According to r²SCAN+rVV10, atomic F adsorbed on a free monolayer of MoS₂ (adsorbate surface density 0.72 × 10¹⁸ m⁻²) has a shortest bond from adsorbate F to surface S of 1.82 Å.